{"formula": "Sb4Te3S3", "sg": "Pmc21", "xc": "an independent-particle absorption spectrum (r2SCAN, shifted to HSE06's gap)", "theoretical height of the onset of absorption above the band gap [eV]": 0.29, "birefringence at 589 nm": 1.015, "refractive index at 589 nm": 5.85}